{"formula": "MgZnSe2", "sg": "Pmc21", "case": "As substituting for Se (site 2 of 2), 1 in 16", "xc": "mBEEF", "M_tot per cell [μB]": 1, "maximum site-projected spin moment [μB]": 0.326}
{"formula": "lanthanum scandium platinum germanide (LaScPt2Ge2)", "sg": "P-3m1, trigonal", "case": "(10-10) slab, 15.1 Å thin film", "xc": "vdW-DF-C09", "remark": "doubtful: it includes the strain energy of another functional's geometry", "surface energy σ [J/m^2]": 1.99}
{"formula": "strontium palladium silicide (SrPd4Si)", "sg": "Pmma, orthorhombic", "case": "neutral strontium interstitial, vs. pure elements, 24 atoms/cell", "xc": "PET-MAD-S 1.6 (machine-learned potential)", "formation energy [eV]": 1.37}
{"formula": "SrGa2Al", "sg": "Pnma", "case": "(001) surface, 11.4 Å film", "xc": "PBEsol", "work function Φ [eV]": 3.58}
{"formula": "copper iodide (Cu2I3)", "sg": "Cc, monoclinic", "case": "(010) slab, 6.1 Å thin film", "xc": "PBEsol", "work function Φ [eV]": 5.76}
{"formula": "scandium gallium aluminum nitride (ScGa4Al3N8)", "sg": "Cm, monoclinic", "case": "neutral vacancy on the gallium sublattice (site 4 of 4), vs. pure elements, 32 atoms/cell", "xc": "r2SCAN", "formation energy [eV]": 7.47}
{"formula": "PSSc4Se2", "sg": "P2/m, monoclinic", "case": "neutral selenium-on-sulfur antisite defect, vs. pure elements, 32 atoms/cell", "xc": "r2SCAN", "formation energy [eV]": 0.68}
{"formula": "GeHf2O8Sn", "sg": "Pmmm, orthorhombic", "case": "neutral vacancy on the germanium sublattice, 48 atoms per supercell", "xc": "MGGAC", "M_tot per cell [μB]": 3.991, "maximum site-projected spin moment [μB]": 0.712}